DFT results

Rh2O3(II)-type gallia, -1% uniaxial strain parallel to [001] by DFT-PBEsol -> ΔE vs. the undeformed cell 0.842 meV atom⁻¹, uniaxial stress (tension positive) -2.873 GPa
L21 AlCo$_2$Ti, uniaxial strain ∥ [110]: +2%, transverse dimensions constant by SevenNet-l3i5 (machine-learned potential) -> ΔE vs. the undeformed cell 3.801 meV atom⁻¹, uniaxial stress (tension positive) 4.840 GPa
RbBrF$_2$ in R-3m, No. 166, (0001) biaxial strain, ε = -2.25% by r2SCAN+D3(BJ) -> ΔE vs. the undeformed cell 1.475 meV atom⁻¹, average in-plane stress (tensile positive) -0.394 GPa
ThSrBr$_6$ in R-3, No. 148, (0001) biaxial strain, ε = +2% by DFT-PBEsol -> ΔE vs. the undeformed cell 1.166 meV atom⁻¹, average in-plane stress (tensile positive) 0.235 GPa
CdHg3Te4 in I-42m, +2.25% shear strain between [001] and [110] by PET-OMat-S (machine-learned potential) -> ΔE vs. the undeformed cell 1.201 meV atom⁻¹, shear stress component 0.469 GPa
PbO2 in I4/m, -3% uniaxial strain along [110] by CHGNet 0.3.0 (machine-learned potential) -> ΔE vs. the undeformed cell -0.647 meV atom⁻¹, uniaxial stress (tension positive) -0.100 GPa
Zn$_3$MgO$_4$ in P-4m2, No. 115, (001) biaxial strain, ε = +2% by rigid-ion Morse (force field) -> ΔE vs. the undeformed cell 1.903 meV atom⁻¹, average in-plane stress (tensile positive) 1.218 GPa
TiZrTe$_4$ in P2/m, No. 10, -2% uniaxial strain parallel to [001] by rVV10 -> ΔE vs. the undeformed cell 2.576 meV atom⁻¹, uniaxial stress (tension positive) -1.386 GPa
chalcostibite copper antimony disulfide, (001) biaxial strain, ε = -0.8% by WC -> ΔE vs. the undeformed cell 0.810 meV atom⁻¹, average in-plane stress (tensile positive) -0.817 GPa
Rb2TlI3 in Immm, +1.5% biaxial strain in the (001) plane by DFT (LDA) -> ΔE vs. the undeformed cell 1.588 meV atom⁻¹, average in-plane stress (tensile positive) 0.383 GPa
MgZn5S4Se2 in P3m1, +2% biaxial strain in the (0001) plane by optPBE-vdW -> ΔE vs. the undeformed cell 6.239 meV atom⁻¹, average in-plane stress (tensile positive) 2.289 GPa
AgTi4 in I4/mmm, +1.5% shear strain between [100] and [001] by EAM (force field) -> ΔE vs. the undeformed cell 0.648 meV atom⁻¹, shear stress component 0.762 GPa
Li$_3$Cl$_2$At in Imm2, No. 44, (001) biaxial strain, ε = +1.2% by rev-vdW-DF2 -> ΔE vs. the undeformed cell 0.210 meV atom⁻¹, average in-plane stress (tensile positive) 0.093 GPa
gamma-InSe in R3m, +3% uniaxial strain along [1-100] by r2SCAN+D3(BJ) -> ΔE vs. the undeformed cell 4.791 meV atom⁻¹, uniaxial stress (tension positive) 1.752 GPa
Zn$_2$TeSe in Cm, No. 8, (001) biaxial strain, ε = +0.8% by MACE-MPA-0 (machine-learned potential) -> ΔE vs. the undeformed cell 0.349 meV atom⁻¹, average in-plane stress (tensile positive) 0.222 GPa
ordered In0.5Ga0.25Al0.25As0.75P0.25 in Cm, no. 8, -1% biaxial strain parallel to (001) by MACE-MPA-0+D3(BJ) (machine-learned potential) -> ΔE vs. the undeformed cell 1.433 meV atom⁻¹, average in-plane stress (tensile positive) -0.924 GPa